Computed values

formula; symmetry; functional; remark; enthalpy of mixing ΔH_mix from the Aem2 end members H3GaNF3 and H3InNF3 [meV per atom]
H6InGaN2F6; Cm; DFT-LDA; doubtful: it includes the strain energy of another functional's geometry; -1.362